{"formula": "tetragonal BaO2", "sg": "I4/mmm", "case": "(001) surface, 3.5 Å film", "xc": "MS2", "theoretical minimum direct band gap [eV]": 3.228}